{"formula": "magnesium rhodium germanide Mg2RhGe", "sg": "P63/mmc", "xc": "r2SCAN", "ΔH_f [eV/atom]": -0.5}
{"formula": "TiTaMo intermetallic", "sg": "P4/nmm", "xc": "r2SCAN", "ΔH_f [eV/atom]": -0.1}
{"formula": "Sc3Ir3Ge2B", "sg": "P-62m", "xc": "r2SCAN", "ΔH_f [eV/atom]": -1.0}
{"formula": "SrLa2Mn6Ge6", "sg": "I4/mmm", "xc": "r2SCAN", "ΔH_f [eV/atom]": -0.6}
{"formula": "samarium indium sulfide SmInS3", "sg": "Pmc21", "xc": "r2SCAN", "ΔH_f [eV/atom]": -1.6}
{"formula": "mercury tin sulfide HgSnS3", "sg": "P21/m", "xc": "r2SCAN", "ΔH_f [eV/atom]": -0.3}
{"formula": "CdAl4O7", "sg": "C2/c", "xc": "r2SCAN", "ΔH_f [eV/atom]": -2.9}
{"formula": "praseodymium phosphide Pr6P5", "sg": "C2/m", "xc": "r2SCAN", "ΔH_f [eV/atom]": -1.6}
{"formula": "Cu11O2(AsO4)6", "sg": "P-1", "xc": "r²SCAN+U", "ΔH_f [eV/atom]": -1.1}
{"formula": "Ti5Re4Al intermetallic", "sg": "P4/mmm", "xc": "r2SCAN", "ΔH_f [eV/atom]": -0.5}
{"formula": "neodymium scandium bromide NdScBr3", "sg": "C2/m", "xc": "r²SCAN+rVV10", "ΔH_f [eV/atom]": -1.7}
{"formula": "Zn3BeTe4", "sg": "P-43m", "xc": "r2SCAN", "ΔH_f [eV/atom]": -0.5}
{"formula": "Zr10Sn3Bi3 intermetallic", "sg": "P-62m", "xc": "r2SCAN", "ΔH_f [eV/atom]": -0.5}
{"formula": "GeNiSb", "sg": "Pbca", "xc": "r²SCAN+rVV10", "ΔH_f [eV/atom]": -0.2}
{"formula": "Sr2GeO4 (strontium orthogermanate)", "sg": "Pna21", "xc": "HSE06", "ΔH_f [eV/atom]": -2.6}
{"formula": "MgZrBi intermetallic", "sg": "P4/nmm", "xc": "r²SCAN+rVV10", "ΔH_f [eV/atom]": -0.2}
{"formula": "perovskite magnesium metagermanate", "xc": "HSE06", "ΔH_f [eV/atom]": -2.1, "observed": "MgGeO3 (phase not stated): formation enthalpy -1208.3 kJ/mol (298 K)"}
{"formula": "calcium silver vanadium oxide CaAgVO4", "sg": "Pnma", "xc": "r²SCAN+U", "ΔH_f [eV/atom]": -2.4}
{"formula": "O9P2Te2", "sg": "Cc", "xc": "r²SCAN+rVV10", "ΔH_f [eV/atom]": -1.8, "observed": "formation enthalpy -2264.4 kJ/mol (298 K)"}
{"formula": "Sc3Ni4Ge4", "sg": "Immm", "xc": "r2SCAN", "ΔH_f [eV/atom]": -0.8}
{"formula": "Tl12As", "sg": "Im-3", "xc": "r2SCAN", "ΔH_f [eV/atom]": 0.0}
{"formula": "As2SSe2", "sg": "C2/m", "xc": "r²SCAN+rVV10", "ΔH_f [eV/atom]": -0.1}
{"formula": "1T-silicon ditelluride", "xc": "r²SCAN+D4", "ΔH_f [eV/atom]": 0.0}
{"formula": "GeSbTe3", "sg": "R-3", "xc": "r²SCAN+rVV10", "ΔH_f [eV/atom]": -0.1}